Simulation summary

Sr4CaO5 (I4/m), temperature: 450
functional: r2SCAN
lattice thermal conductivity along c at 450 K by the Boltzmann equation in r2SCAN: 4.22 W/(m K)